At the DFT-PBEsol level, InBPAs (Pmm2, No. 25) shows a volume of 19 Å³ per atom.